pseudomorphic Pd on bare ZrN(100); RPBE (remark: the same calculation in r2SCAN+rVV10 missed its lab check on wetting); binding energy per atom of the first monolayer against free atoms (positive if bound) 2.72 eV
the reaction Ir(CH2CHCH2)3* → Ir(CH2CHCH2)2(CH2CHCH)* + H* on Al/Ir-terminated IrAl(110); harmonic transition-state theory on RPBE//rev-vdW-DF2 (remark: the barrier may be too low, as DFT didn't follow the whole path; the reactant is unbound in this method, so this means little); log10 of the forward rate constant in s⁻¹ (200 °C) 10.3; log10 of the forward rate constant in s⁻¹ (300 °C) 10.8; log10 of the forward rate constant in s⁻¹ (400 °C) 11.1
clean (100) surface of TiN, surface Ti atom (bonded to 5 N, and to S of the adsorbate; 0.1 Å below the adsorbate-free surface's top heavy atom) beside intact adsorbed H2S, coverage 0.86 per nm²; PBEsol ΔSCF on r2SCAN+rVV10 geometries (remark: its lab check passed, but had no case like this); core-level Ti 2p3/2 binding-energy shift (relative to the substrate's own line) 0.04 eV
Ga,Ta co-doped antipolar orthorhombic Pbca Hf$_{0.5}$Zr$_{0.5}$O$_{2}$ with 3.12% Ga and 3.12% Ta on the cation sites, stress-free, one quasi-random Hf15Zr15GaTaO64 cell; r2SCAN (remark: not checked against measurements); shortest edge of the pseudocubic cell 5.016 Å; middle edge of the pseudocubic cell 5.070 Å; longest edge of the pseudocubic cell 5.233 Å
diamond(100)-(2×1), with one H on each dimer atom, surface C atom (bonded to 4 C; 1.8 Å below the surface's top heavy atom; one of 8 alike); HSE06 ΔSCF on r2SCAN+rVV10 geometries; core-level C 1s binding energy (from the vacuum level, calibrated to one measured line) 288.03 eV
hydroxylated ($\bar{1}$11) surface of monoclinic HfO$_{2}$ with 2.3 terminal and 2.3 bridging OH groups per nm², surface Hf atom (bonded to 6 O, and to Cl of the adsorbate; 1.6 Å below the adsorbate-free surface's top heavy atom; one of 3 alike) beside reacted Si2Cl6 (split into Cl5Si2 (on Hf and O) and Cl (on Hf)), coverage 0.76 per nm²; r2SCAN+rVV10 (remark: other products may be lower); shortest bond length Hf-O 2.00 Å; longest bond length Hf-O 2.51 Å; bond length Hf-Cl (to the adsorbate) 2.67 Å
the aqueous cleavage of the Si-Si bond of Si(OH)3-SiH3 (a cluster model of silicon) by water, 2 further explicit waters, in pure water, associative path; DLPNO-CCSD(T)/CBS//B3LYP-D4 plus ωB97M-V/SMD solvation (remark: this method missed its lab check; in ωB97M-V/SMD it lies below a neighboring minimum, so is no barrier from that side); Gibbs energy of the first transition state relative to the separated reactants (Si-O forms and 2 H transfers, 25 °C) 107.9 kJ/mol; Gibbs energy of the second transition state relative to the separated reactants (H transfer, 25 °C) 102.9 kJ/mol; Gibbs energy of the fourth transition state relative to the separated reactants (H transfer, 25 °C) 100.7 kJ/mol
(101) surface of α-cristobalite SiO$_{2}$ with a single-silanol density of 4.9 nm⁻², Ru atom (in H3N2Ru; bonded to 2 N, and to 2 O of the surface) of the adsorbed product of the step O-Ru(C5H5)* + N2H4 → O-Ru(NHNH2)* + CpH (earlier: RuCp2 binds at O-H and loses Cp as CpH), coverage 0.61 per nm²; PBEsol ΔSCF on r2SCAN+rVV10 geometries (remark: its lab check passed, but had no case like this; its calibration, in a metal, may not carry over; the product may have lower forms; about the mean of a spin-split line; less sure for a transition metal in a compound); core-level Ru 3d5/2 binding energy (from the vacuum level of the adsorbate-free surface, calibrated to one measured line) 286.56 eV
non-crystalline In–Ga–Zn oxide with [In]:[Ga]:[Zn] = 4:2:3, O atom (bonded to 2 In and 2 Zn; 3.06 Å from the defect) at an O vacancy holding one H (charge -1; as H on metal; the missing O was bonded to 2 In and 1 Zn; nearest metals In at 1.7 Å, In at 2.1 Å, Zn at 2.1 Å, In at 3.4 Å and In at 3.5 Å); HSE06 on r2SCAN geometries (remark: such values missed their lab check; a learned potential made the glass; metals trap two of the electrons, and in HSE06 such forms are almost never as stable as charge +1); quadrupole coupling C_Q of ¹⁷O 1.98 MHz
rhodium aluminide (RhAl) (space group Pm$\bar{3}$m), aluminum atoms randomly occupying rhodium lattice sites, 2.8 per 100 lattice sites, or 6% of the Rh sites; PBEsol; typical distance from Rh to the nearest Rh 2.97 Å; typical distance from Rh to the nearest Al 2.56 Å; typical distance from Al to the nearest Al 2.91 Å
non-crystalline In–Ga–Zn oxide with [In]:[Ga]:[Zn] = 3:1:1, In atom (bonded to 6 O; 3.74 Å from the defect) at an O vacancy holding one H (charge -1; as H on metal; the missing O was bonded to 3 In; nearest metals In at 1.8 Å, In at 1.9 Å, In at 2.1 Å, Ga at 3.5 Å and In at 3.7 Å); LAK on r2SCAN geometries (remark: such values missed their lab check, which had only other elements; a learned potential made the glass; it may ionize in a larger cell; metals trap two of the electrons, and in HSE06 such forms are almost never as stable as charge +1); quadrupole coupling C_Q of ¹¹⁵In -123 MHz
clean germanium-terminated silicon (001) surface, 2×1, reaction Si (second layer) + Ge (top layer) → Si (top layer) + Ge (second layer) (direct exchange between the top two layers; the two bonded atoms swap places directly, with no adatom or vacancy to help), 2.36 nm² cell; r2SCAN+rVV10; zero-point correction to the activation barrier -0.04 eV; zero-point correction to the reaction energy 0.00 eV
boron nitride (BN) (space group F$\bar{4}$3m), intrinsic stacking fault (ISF) on (111), under 3% tensile strain along the plane's normal, counting the work against that constant stress; HSE06 on r2SCAN geometries; step in an electron's potential energy across the fault (going towards the cation face) 0.087 eV
underdense amorphous InGaZnO$_{4}$ of density 5.24 g/cm³, O atom (bonded to 1 In, 1 Ga and 1 Zn; 1.92 Å from the defect) at interstitial H (charge -1; as a hydroxyl; nearest metals Ga at 2.4 Å, Zn at 2.5 Å, Zn at 2.5 Å, In at 2.6 Å and In at 3.1 Å); r2SCAN (remark: not checked against measurements; a learned potential made the glass; metals trap two of the electrons, and in HSE06 such forms are almost never as stable as charge +1; includes a lasting rearrangement of the glass; without the cell's charged background, about 0.2 eV higher per unit of positive charge; with the core hole its sign may differ); initial-state O 1s binding-energy shift (relative to its element's mean in the defect-free film) -0.21 eV; initial-state O 1s binding-energy shift (relative to the same atom without the defect) -0.34 eV
Ga-doped rutile TiO$_{2}$ with 2 Ga replacing Ti and 1 O vacancy per 8 formula units, lowest arrangement found, (110) film clamped to the lattice of RuO2, space group P1, the ideal rutile cell's axes a ≤ b; LDA (remark: the same calculation in PBEsol on the r2SCAN+rVV10 structure missed its lab check; for one orientation of the dopants); optical permittivity along a 6.17; optical permittivity along b 6.31; optical permittivity along c 7.03
CHCCHCHC adsorbed on Al-terminated theta-CuAl$_{2}$(001); r2SCAN+rVV10//rev-vdW-DF2 (remark: the same calculation in rev-vdW-DF2 missed its lab check); formation energy (against CH4(g) and H2(g)) 6.37 eV
4H-SiC (space group P63mc), As on Si's site next to interstitial C, 4H polytype, charge -1, on the Si site with 4 C at 1.89 to 1.90 Å, atom: C with 1 C at 1.46 Å, 1 As at 1.74 Å and 2 Si at 1.94 to 1.96 Å, part of the defect; PBEsol ΔSCF on r2SCAN geometries (remark: such values missed their lab check); core-level C 1s binding-energy shift (relative to the mean over C's sites in the perfect crystal) -1.22 eV
cleavage of the Si–O bond by HF in water for the Si(OH)$_{3}$-OSi(OH)$_{3}$ cluster model of SiO$_{2}$, 3 further explicit waters, etchant at 1 mol/L, associative path; LC-ωPBE-D3(BJ)/SMD//B3LYP-D4 (remark: this method missed its lab check; the change with temperature is unreliable); log10 of the Eyring rate per bond in s⁻¹ (80 °C, 1 mol/L of etchant) 2.3
a-Al$_{2}$O$_{3}$ (7.2 OH/nm²), reaction O-H* + PCl3 → O-PCl2* + HCl, 1.11 nm² cell, gas at 10 Pa; transition-state theory on optB88-vdW//r2SCAN+rVV10 (remark: r2SCAN+rVV10 missed its lab check on sticking probabilities; a lower path may exist; includes a surface proton's move; one patch of a glass that a learned potential made; other bonds change too; the slab has a lower form); Arrhenius activation energy of the reaction from the adsorbed state (250 °C) 0.81 eV; log10 of the rate constant of the reaction from the adsorbed state in s⁻¹ (250 °C) 4.2
the gas-phase dissociation GeMe3(OAc) → GeMe2(OAc) + CH3; ωB97M-V//ωB97X-D3(BJ) (remark: not checked against measurements); bond dissociation energy at 0 K 3.49 eV
WSi2 (space group I4/mmm), free-standing 0.77 nm diameter [001] nanowire, 27 atoms per repeat, as W9Si18; r2SCAN (remark: not checked against measurements; magnetic here, unlike the bulk, perhaps spuriously; not relaxed again in its lowest spin state); excess energy over the bulk crystal (0 K) 1.069 eV/atom; excess energy per nominal surface area (0 K) 2.45 J/m²
gaseous Si(OH)2(OEt), name: ethoxodihydroxosilicon; PBE0-D3(BJ)//ωB97X-D3(BJ) (remark: not checked against measurements); vertical ionization energy 7.95 eV; adiabatic ionization energy 6.45 eV; vertical electron affinity 0.51 eV; adiabatic electron affinity 1.26 eV; anion vertical detachment energy 2.22 eV
the aqueous cleavage of the Si-N bond of SiF3-N(SiH3)2 (a cluster model of silicon nitride) by HF with acetic acid, 3 further explicit waters, etchant at 1 mol/L, its parts already together, associative path; ωB97M-V/SMD//B3LYP-D4 (remark: this method missed its lab check; in ωB97M-V/SMD it lies below a neighboring minimum, so is no barrier from that side); Gibbs energy of the fourth transition state relative to the separated reactants (H transfer, 25 °C) -28.8 kJ/mol
wurtzite GaN with Sc on 37.5% of the cation sites, stress-free, one quasi-random Ga30Sc18N48 cell; r2SCAN (remark: not checked against measurements); longitudinal sound speed along c at open circuit 7.02 km/s